| Formula | System | Method | Remark | ΔEB(O 1s, initial state) with respect to the pristine-film O average [eV] | Initial-state chemical shift of the O 1s XPS binding energy from the same atom's defect-free value [eV] |
|---|---|---|---|---|---|
| low-density amorphous structure of InGaZnO4 at 4.75 grams per cubic centimetre | O atom (bonded to 1 In, 1 Ga and 1 Zn; 3.36 Å from the defect) at interstitial H (charge +1; as a hydroxyl; nearest metals Zn at 2.4 Å, In at 2.5 Å, Zn at 2.8 Å, Zn at 2.9 Å and Ga at 3.2 Å) | r2SCAN | not checked against measurements; a learned potential made the glass; includes a lasting rearrangement of the glass; without the cell's charged background, about 0.2 eV higher per unit of positive charge; with the core hole its sign may differ | 0.42 | -0.06 |